Calculations on the reaction step from Al(CH$_3$)$_2$* and MoCl$_5$* to Al(CH$_3$)$_2$Cl* and MoCl$_4$* on the Mo(111) facet with RPBE//rev-vdW-DF2 (remark: this method puts whole depositions too far uphill) yield a reaction energy with each species adsorbed separately of -0.67 eV.
Calculations on Ta(CH$_3$C(CH$_2$)CH$_3$)Cl$_4$(ad) → TaCl$_4$(ad) + CH$_3$C(CH$_2$)CH$_3$(ad) on Al$_3$Ta(110) (Al-terminated) with optB88-vdW//rev-vdW-DF2 (remark: the same calculation in rev-vdW-DF2 missed its lab check) yield an activation energy from the adsorbed reactant of 0.38 eV.
Calculations on the initial uptake of Mo(C6H6)2 after the inhibitor butanethiol (100 Pa; a full layer wherever it stays) on uncovered TiN(100) compared with amorphous SiO$_2$ having an OH density of 4.1 nm⁻² (precursor at 10 Pa) with transition-state theory on r2SCAN+rVV10 (no better than guessing on published processes) (remark: this method missed its lab check on sticking probabilities; first steps on ideal surfaces, not a film's selectivity; one patch of a glass that a learned potential made; the limits are for a further step that takes 1 s or no time; the slab has a lower form; this approach missed its lab check on selectivity; uptake on SiO2 may be too low; uptake on TiN(100) may be too low) yield a lower limit of lg(r_TiN(100)/r_SiO$_2$) at 150 °C of -62.1, a lower limit of lg(r_TiN(100)/r_SiO$_2$) at 250 °C of -50.1, a lower limit of lg(r_TiN(100)/r_SiO$_2$) at 350 °C of -42.0, an upper bound on log10(r_TiN(100)/r_SiO$_2$) at 150 °C of -59.2, an upper bound on log10(r_TiN(100)/r_SiO$_2$) at 250 °C of -45.1 and an upper bound on log10(r_TiN(100)/r_SiO$_2$) at 350 °C of -35.6.
With DFT-HSE06, we obtain for P42/nmc-phase Hf$_{0.5}$Zr$_{0.5}$O$_2$ whose cation sites are 6.25% Sb and whose O sites are 1.56% vacant, the vacancies compensating the dopant (stress-free, one quasi-random Hf15Zr15Sb2O63 cell) (remark: not checked against measurements; the tetragonal cell is distorted, and is tetragonal only on average) a one third of the trace of the optical dielectric tensor of 4.65.
With r2SCAN+rVV10, we obtain for P42/nmc-phase ZrO$_2$ whose cation sites are 6.25% Mg and whose O sites are 3.12% vacant, the vacancies compensating the dopant (clamped to the polar phase's (001) plane at -2% biaxial strain, in its own lowest orientation, one quasi-random Zr30Mg2O62 cell) an average QTAIM atomic charge of Mg of 1.77 e, an average QTAIM atomic charge of Zr of 2.69 e and an average QTAIM atomic charge of O of -1.36 e.
Calculations on the etch step *In + *OH + HCl(g) + H2O(g) → *In-Cl + H2O(g) + H2O(g) (HCl turning OH into H2O, with H2O as the proton's relay, with its Cl going to In) on OH-covered amorphous InGaZnO$_4$ (6.9 nm⁻²) (1.16 nm² cell) with r2SCAN+rVV10 (remark: not checked against measurements; no saddle was found; one patch of a glass that a learned potential made; the barrier from the intact adsorbed state is unknown; the surface is metastable, as it has a lower form) yield a forward activation energy, relative to the initial state (IS) of 0.00 eV and an E$_a$,overall (largest rise from any state to a later one, incl. desorption) of 1.12 eV.
Calculations on an N atom (in C4H12NSi; bonded to 2 C and Si, and to Al of the surface) of reacted SiMe2(NMe2)2 (split into C4H12NSi (on Al and O) and C2H6N (on Al)) on clean (0001)-oriented α-Al$_2$O$_3$ surface (coverage 0.73 per nm²) with r2SCAN ΔSCF on r2SCAN+rVV10 geometries (remark: not checked against measurements; other products may be lower) yield a N 1s BE shift referenced to N attached to 2 C and one Si in BDMADMS vapor of 0.98 eV, a N 1s XPS binding energy shift due to initial-state effects, relative to N attached to 2 C and Si in bis(dimethylamino)dimethylsilane (BDMADMS) vapor of 1.94 eV and a relaxation part of the N 1s BE shift with respect to N bonded to 2 C and one Si in gas-phase BDMADMS of -0.96 eV.
With LAK on r2SCAN geometries, we obtain for a Zn atom (bonded to 4 O; 3.45 Å from the defect) at an O vacancy (charge 0; the missing O was bonded to 1 In and 3 Zn; nearest metals Zn at 1.8 Å, Zn at 1.8 Å, Zn at 1.8 Å, In at 2.2 Å and Zn at 3.1 Å) in amorphous In-Zn oxide (In:Zn = 1:3) (remark: such values missed their lab check; a learned potential made the glass; includes a lasting rearrangement of the glass) a nuclear quadrupole coupling constant C_Q of ⁶⁷Zn of -14.1 MHz.
Calculations on a substitutional As impurity at the N site (As$_{N}$) in wurtzite aluminum nitride (charge +1, spin 1/2, about C3v symmetry, nucleus: N with 4 Al at 1.85 to 1.90 Å, 3.1 Å from the atom with the most spin, mean of 3 alike) with DFT-HSE06 yield a nitrogen-14 hyperfine interaction tensor eigenvalue closest to zero of 4.74 MHz, a nitrogen-14 hyperfine interaction tensor eigenvalue with the middle absolute value of 4.79 MHz, a largest-magnitude principal value of the ¹⁴N hyperfine tensor of 15.6 MHz and a core-polarization contribution to the ¹⁴N isotropic hyperfine coupling constant of -3.46 MHz.
Calculations on a substitutional Ir impurity at the Si site (Ir$_{Si}$) in 4H-silicon carbide (on the hexagonal site of Si, net spin 1 μB at charge 0 and 2 μB at charge -1) with DD-r2SCAN (remark: such values missed their lab check) yield a vertical luminescence energy for conduction-band electron capture, initial defect charge 0 of 0.75 eV, a vertical photoionisation energy for electron release from charge state -1 of 1.34 eV, an E$_{em}$^vert (h⁺ capture, initial q = -1) of 2.16 eV and a vertical absorption energy for exciting a valence band electron to the defect at charge 0 of 2.76 eV.
With PBEsol on r2SCAN+rVV10 geometries, we obtain for the Ruddlesden-Popper phase Sr$_3$Ti$_2$O$_7$ ((001) film at +2% biaxial strain, space group Fmm2, the ideal Ruddlesden-Popper cell's axes a ≤ b) (remark: this method missed its lab check; functionals give different space groups) an optical relative permittivity parallel to a of 5.32, an ε$_∞$ (E ∥ b) of 5.32 and an optical dielectric constant along the c axis of 5.24.
With B3LYP-D4/C-PCM with no outer waters, we obtain for the [Ni(C$_6$H$_{12}$NO$_4$)(H$_2$O)$_2$]⁺ cation in water (octahedral, triplet, ligand bound by 2 alcohol OH, 1 amine N and 1 carboxyl O, protonated at coordinated alcohol O ×2; ligand, in any protonation state: bicinate) a Ni–O_carboxyl bond distance of 2.013 Å, a distance from the Ni center to the coordinated amine nitrogen of 2.092 Å, a bond length from Ni to the ligand's alcohol OH of 2.118 Å, a shortest Ni–O(water) distance of 2.087 Å and a longest Ni–O(aqua) distance of 2.118 Å.